Simulation summary

* Cs₂RbBiF₆ (#225): r²SCAN computed band gap 5.25 eV
* NaCdSb (#186): r²SCAN+rVV10 formation energy -0.43 eV/atom
* Mg(N3)2 (C2/m): r²SCAN+rVV10 volume 12.6 Å³/atom
* Lu₃NiGa₅ (#189): phonons alone in r²SCAN, at 300 K mean free path of electrons at 300 K in r2SCAN 11.1 nm
* Sr₃LaSbTe₃ (#123): HSE computed least direct gap 0.51 eV
* V₆Si₅ (#72), wavelength: 633, thickness: 10: r²SCAN least plasma energy over polarisations 1.73 eV, ratio of the second-greatest to the greatest of the three principal plasma energies 0.97, reflectance at 633 nm 53 %, plasmonic quality −ε1/ε2 at 633 nm 0.00, lightness L* 77, redness a* -1
* Zr₃Nb₂Si₃C (#193): PBEsol, quasi-harmonic to first order mean linear thermal expansion at 300 K by PBEsol 6.3 10⁻⁶/K, mean linear thermal expansion from 300 to 1000 K by PBEsol 7.0 10⁻⁶/K, mean Grüneisen parameter at 300 K by PBEsol 1.50, thermal pressure coefficient at 300 K by PBEsol 3.40 MPa/K
* HgIF (#59): r²SCAN+D4 volume 27.1 Å³/atom